At the rev-vdW-DF2 level, CHOH adsorbed on Ir(111) precovered with 1.9 hfac per nm² (1.61 nm² cell, hfac: hexafluoroacetylacetonate) shows a minimum adsorbate–surface C–Ir distance of 1.93 Å, a r(C–H) within the adsorbate of 1.11 Å, a r(C–O) within the adsorbate of 1.29 Å and a r(O–H) within the adsorbate of 1.03 Å.